Computed values

[PBEsol] In2GaAlO6 (space group R3, rhombohedral), point defect Cd_Ga, 1 out of 4: unit-cell parameter a = 5.228 Å, c = 14.05 Å, average nearest-neighbor distance at the 6-coordinate dopant site = 2.220 Å, relative change in volume per atom = 2.013 %
[HSE06] Al4PAs2Sb (space group R3m, rhombohedral), point defect Ge_Sb, 1 out of 4 (remark: doubtful): net spin magnetization integrated over the cell = 0.000 Bohr magnetons, largest on-site spin moment = 0.000 Bohr magnetons
[rev-vdW-DF2] NiIBr (space group R3m, rhombohedral), sheet, 4L (remark: doubtful): E_vac − E_F = 5.0 eV
[r²SCAN] BiSbSe2Te, sheet: ionization potential (IP) = 5.8 eV
[PBE] CaGe, (001) film, around 8 angstroms thick, outermost calcium swapped out for gadolinium: E_vac − E_F = 3.0 eV
[r²SCAN] BaCuSbF(100) surface (space group P4/nmm, tetragonal), thickness t = 9.0 Å: E_vac − E_F = 3.9 eV
[r²SCAN] V2TaMoC4 (space group C2/m, monoclinic): DOS near E_F (about ±0.2 eV) = 0.436 states/eV per atom
[LDA] magnesium oxide (space group P4_2/mnm, tetragonal), point defect Mg_i×, in the magnesium-rich limit, using a cell of 32 atoms: ΔE_f = 2.5 eV
[LDA] NbW2MoSe8 (space group Pmm2, orthorhombic), point defect Mo_W× (site 1 of 2), relative to the pure elements, supercell of 24 atoms (remark: doubtful: it includes the strain energy of another functional's geometry): ΔE_f = -0.4 eV
[LDA] MgCo6Si2Ge4 (space group P-6m2) (remark: doubtful: it includes the strain energy of another functional's geometry): E_f = -0.3 eV atom⁻¹
[PBE] Sr-122(100) surface (space group I4/mmm, tetragonal), thickness t = 7.9 Å: net magnetization = 0.7 Bohr magnetons per atom
[PBE] BePdF6 (space group R-3), Cu substituting for Pd, 1 in 4: substitutional energy = 1.2 eV
[r²SCAN] Ag2Ni3Sn2 (space group Cm, monoclinic): shortest interatomic contact = 2.413 Å
[PBE] rock-salt titanium nitride, point defect Hf_Ti, 1 out of 16: unit-cell parameter a = 4.272 Å, average nearest-neighbor distance at the 6-coordinate dopant site = 2.169 Å, relative change in volume per atom = 1.647 %
[r²SCAN] GaAlO3 (space group R32, rhombohedral), point defect Ce_Al, 1 out of 8: substitutional energy = 1.8 eV
[PBEsol+SOC] Zr2Ag (space group I4/mmm, tetragonal): DOS near E_F (about ±0.2 eV) = 0.626 states/eV per atom, average Fermi velocity = 4.149 10⁵ m/s
[PBEsol] TaWN2(11-20) surface (space group P3m1, trigonal), thickness t = 6.1 Å (remark: doubtful: the cells may differ in a second way, such as a distortion that only some of them made, so their differences needn't come from the stated change): DOS near E_F (about ±0.2 eV) = 0.357 states/eV per atom
[PBEsol] InAl2N3 (space group Cm, monoclinic) (remark: doubtful: it includes the strain energy of another functional's geometry): E_f = -0.9 eV atom⁻¹
[LDA] tetragonal diiron arsenide(100) surface (space group P4/nmm, tetragonal), thickness t = 7.3 Å: DOS near E_F (about ±0.2 eV) = 1.124 states/eV per atom, spin polarisation of the electronic states near the Fermi level = -57.35 %, largest on-site spin moment = 2.538 Bohr magnetons
[PBE] PtNiSi2(010) surface (space group Pmc2_1, orthorhombic), thickness t = 17.6 Å: surface energy σ = 2.0 J m-2
[PBE] MoSi (space group P213), (001) surface, 4.9 Å film: E_vac − E_F = 4.6 eV
[r²SCAN] ordered W0.75Mo0.25(0001) surface (space group R-3m, rhombohedral), thickness t = 3.7 Å (remark: doubtful: it includes the strain energy of another functional's geometry): surface energy σ = 3.6 J m-2
[PBEsol] ZrTiSi4 (space group Amm2), (010) surface, 7.2 Å film: average nearest-neighbor distance = 2.491 Å, slab thickness between the outermost nuclei = 5.936 Å, shortest interatomic contact = 2.377 Å
[PBEsol] Au2SiP2 (space group Cmcm): DOS near E_F (about ±0.4 eV) = 0.319 states/eV per atom